Relaxed structures from a DFT study of a C dangling bond (backed by three Si) near the interface of SiO2 on the polar faces of 4H-SiC

They can include metastable forms and reference structures, such as a clean host or a free molecule. Learned potentials proposed many of the starting structures, and made any amorphous part.

A reaction's end (C91H8O63Si120, charge +1, net moment 1 μB), relaxed in HSE06:
282
Lattice="11.0972 0 0 -0.4268 11.089 0 -0.8096 0.6209 25.9901" pbc="T T T"
C 4.056 4.633 0.506
C 3.167 7.623 0.631
C 7.962 1.046 0.739
C 4.936 1.625 0.652
C 0.965 5.301 0.727
C 6.153 6.858 0.707
C 8.269 9.028 0.708
C 10.846 0.109 0.776
C 10.007 3.051 0.798
C 7.027 3.888 0.789
C 9.18 6.068 0.814
C 0.179 8.287 0.814
C 5.306 9.812 0.787
C 2.312 10.556 0.783
C 1.897 2.37 0.921
Si 3.635 2.91 1.246
Si 2.744 5.849 1.186
Si 5.735 5.13 1.309
Si 4.877 8.08 1.346
Si 7.035 10.323 1.288
Si 1.441 0.647 1.414
Si 6.613 2.177 1.38
Si 0.592 3.588 1.394
Si 8.734 4.322 1.407
Si 7.851 7.319 1.363
Si 1.888 8.796 1.37
Si 9.975 9.493 1.393
Si 4.042 11.027 1.383
Si 9.63 1.367 1.513
Si -0.232 6.581 1.452
C 2.748 5.84 3.128
C 6.591 2.149 3.248
C 3.624 2.896 3.172
C 5.724 5.11 3.2
C 7.872 7.317 3.239
C 4.875 8.07 3.221
C 1.903 8.8 3.242
C 7.032 10.311 3.197
C 4.032 11.034 3.246
C 1.463 0.657 3.283
C 9.599 1.385 3.34
C 0.613 3.609 3.274
C 8.731 4.356 3.271
C -0.225 6.569 3.298
C 9.995 9.517 3.266
Si 2.337 4.124 3.831
Si 4.445 6.339 3.834
Si 6.59 8.569 3.846
Si 6.171 0.425 3.876
Si 3.182 1.176 3.87
Si 0.206 1.894 3.935
Si 8.298 2.632 3.904
Si 5.312 3.389 3.859
Si 10.439 4.844 3.907
Si 7.434 5.594 3.866
Si 1.493 7.065 3.865
Si 9.577 7.801 3.9
Si 3.605 9.301 3.878
Si 0.612 10.015 3.9
Si 8.723 10.748 3.912
C 5.312 3.379 5.749
C 2.343 4.122 5.735
C 7.439 5.594 5.749
C 4.451 6.341 5.73
C 6.588 8.564 5.738
C 6.168 0.414 5.758
C 3.183 1.17 5.763
C 0.199 1.895 5.801
C 8.295 2.629 5.776
C 10.441 4.847 5.777
C 1.493 7.07 5.751
C 9.582 7.805 5.775
C 3.606 9.302 5.763
C 0.619 10.024 5.783
C 8.722 10.752 5.784
Si 1.48 0.665 6.413
Si 9.577 1.393 6.395
Si 6.584 2.135 6.387
Si 3.611 2.891 6.395
Si 0.639 3.627 6.389
Si 8.725 4.359 6.382
Si 5.727 5.111 6.369
Si 2.762 5.841 6.391
Si -0.218 6.576 6.38
Si 7.862 7.326 6.37
Si 4.883 8.065 6.379
Si 1.907 8.794 6.4
Si 10.007 9.528 6.41
Si 7.013 10.275 6.405
Si 4.035 11.024 6.4
C 5.725 5.112 8.245
C -0.212 6.582 8.249
C 7.86 7.333 8.239
C 1.479 0.669 8.295
C 9.576 1.39 8.26
C 6.58 2.125 8.262
C 3.613 2.885 8.287
C 0.645 3.628 8.26
C 8.73 4.357 8.252
C 2.759 5.84 8.281
C 4.886 8.064 8.267
C 1.907 8.796 8.282
C 10.01 9.534 8.286
C 7.013 10.279 8.289
C 4.034 11.02 8.289
Si 6.991 3.857 8.841
Si 9.162 6.115 8.83
Si 7.874 0.918 8.922
Si 4.882 1.651 8.946
Si 1.91 2.401 8.931
Si 10.04 3.105 8.854
Si 4.033 4.608 8.923
Si 1.053 5.346 8.917
Si 6.163 6.831 8.894
Si 3.189 7.565 8.922
Si 0.198 8.3 8.908
Si 8.295 9.046 8.91
Si 5.308 9.783 8.928
Si 2.332 10.522 8.922
Si -0.665 11.266 8.915
C 10.053 3.093 10.71
C 6.983 3.848 10.686
C 9.162 6.121 10.673
C 7.878 0.923 10.827
C 1.908 2.41 10.831
C 4.038 4.609 10.824
C 1.052 5.342 10.82
C 6.166 6.83 10.786
C 3.193 7.567 10.822
C 0.194 8.295 10.792
C 8.295 9.045 10.799
C 5.309 9.784 10.827
C 2.328 10.524 10.805
C -0.668 11.274 10.8
C 4.88 1.65 10.868
Si 8.732 4.354 11.094
Si 1.472 0.675 11.411
Si 5.772 5.093 11.392
Si -0.257 6.56 11.4
Si 7.882 7.299 11.391
Si 1.897 8.799 11.422
Si 10.014 9.542 11.398
Si 7.02 10.28 11.443
Si 9.587 1.426 11.457
Si 6.606 2.164 11.454
Si 3.601 2.901 11.503
Si 0.604 3.621 11.461
Si 2.765 5.843 11.457
Si 4.901 8.06 11.468
Si 4.022 10.998 11.483
C 8.74 4.338 12.816
C 1.476 0.678 13.266
C 5.819 5.081 13.269
C -0.284 6.53 13.297
C 7.902 7.268 13.283
C 1.879 8.795 13.293
C 10.017 9.557 13.264
C 7.02 10.28 13.329
C 9.583 1.453 13.429
C 6.621 2.178 13.382
C 0.564 3.626 13.41
C 2.785 5.858 13.358
C 4.92 8.055 13.406
C 4.02 10.98 13.403
C 3.583 2.921 13.46
Si 10.194 4.792 13.845
Si 7.639 5.435 13.792
Si 9.597 7.813 13.845
Si 8.357 2.881 13.874
Si 4.556 6.297 13.922
Si 1.422 7.07 13.895
Si 0.619 10.045 13.884
Si 8.73 10.775 13.928
Si 6.17 0.43 13.965
Si 3.162 1.147 13.961
Si 0.225 1.873 13.993
Si 5.349 3.414 13.96
Si 2.248 4.196 14.04
Si 6.665 8.526 13.961
Si 3.556 9.215 14.033
C 8.72 4.406 15.132
H 1.262 7.141 15.342
O 9.542 7.944 15.475
O 0.673 10.213 15.528
O 6.063 0.448 15.582
O 2.954 1.03 15.591
O 5.51 3.627 15.591
O 4.794 6.16 15.551
O 6.995 8.563 15.591
O 8.738 10.515 15.558
O 0.426 1.656 15.654
O 1.998 4.483 15.657
O 3.326 8.942 15.65
Si 8.492 9.005 16.121
Si 1.531 0.544 16.213
H 8.704 4.448 16.216
Si 5.186 4.913 16.517
Si 6.223 0.754 17.142
H 10.401 1.75 17.088
Si 2.404 5.14 17.087
O 2.443 6.753 17.088
Si 3.075 8.248 17.107
O 7.45 1.785 17.323
O 3.881 4.575 17.409
O 6.274 5.273 17.652
O 8.757 8.951 17.689
O 4.892 1.463 17.754
O 4.53 8.195 17.795
O 1.226 11.497 17.816
O 6.072 10.414 17.864
O 10.019 1.548 17.952
O 2.079 9.096 18.064
O 1.508 4.596 18.322
Si 8.61 2.166 18.376
O 8.729 3.785 18.513
Si 5.581 9.073 18.629
O 8.957 6.486 18.712
Si 8.39 7.991 18.927
Si 1.478 10.322 18.927
O 6.78 8.072 19.036
Si 4.559 2.225 19.144
Si 5.882 5.043 19.245
O 2.998 2.614 19.289
O 5.486 3.491 19.427
Si 8.7 5.081 19.482
Si 1.891 3.721 19.637
H 4.837 5.942 19.722
O 0.071 10.03 19.658
O 8.171 1.479 19.779
O 4.874 9.562 19.987
O 7.227 5.232 20.131
O 0.543 3.01 20.191
O 2.51 10.661 20.156
O 4.955 1.173 20.299
O 9.045 8.599 20.261
O 9.794 4.86 20.652
Si 4.06 10.766 20.652
Si 10.085 9.698 20.802
O 2.436 4.672 20.871
Si 8.678 1.175 21.268
Si -0.509 3.601 21.279
O 9.243 10.984 21.31
O 9.557 2.461 21.739
O 1.035 6.71 21.757
O -0.249 9.035 22.074
O 7.353 0.951 22.206
Si 1.649 5.268 22.157
O 4.514 10.679 22.215
O 0.441 4.196 22.488
Si 0.183 7.654 22.756
Si 5.635 11.512 23.041
O 9.97 6.806 23.226
O 2.518 5.526 23.505
O 5.195 1.55 23.823
H 2.05 2.145 23.769
O 1.146 7.959 24.034
O 8.827 4.472 24.125
O 4.017 3.692 24.2
O 9.739 2.039 24.339
O 5.064 5.982 24.323
O 3.934 8.184 24.278
O 6.666 8.251 24.294
O 6.168 10.662 24.294
O -0.011 11.302 24.326
O 2.587 1.6 24.363
O 2.397 10.141 24.36
O 8.71 10.378 24.357
Si 9.586 5.889 24.489
Si 3.652 5.198 24.612
Si 4.18 2.248 24.803
Si 5.317 7.509 24.833
Si 2.445 8.559 24.775
Si 7.308 9.673 24.846
Si 9.601 11.641 24.911
Si 1.437 11.241 24.973
Si 8.784 3.136 25.067
O -0.1 5.681 25.305
O 7.423 2.16 25.351
O 8.545 6.768 25.373
H 6.257 4.503 25.685
H -0.653 8.853 25.71
H 4.474 10.442 25.685
